DFT results

compound	space group	case	functional	remark	(2+/+) double donor level above the valence band [eV]	(2+/+) double donor level below the conduction band [eV]	(+/0) donor level above the valence band [eV]	(+/0) donor level below the conduction band [eV]
K2GeSe3	P-1	Se vacancy (VSe), crystallographic site 2i, (x, y, z) = (0.37, 0.81, 0.92)	r2SCAN+rVV10 with HSE06 band edges	further charges may be stable	0.20	2.47	0.66	2.01